Calculated properties

r²SCAN+SOC gives Li2Ga2S2TeSe (P1) (remark: doubtful: it includes the strain energy of another functional's geometry) a ΔH_mix relative to LiGaSTe (Cc) and LiGaSSe (Cc) of 5.309 meV/atom.